DFT results

Within r2SCAN, CrNb2CN2 in Immm is found to have a magnetic moment of 0.00 μB per atom.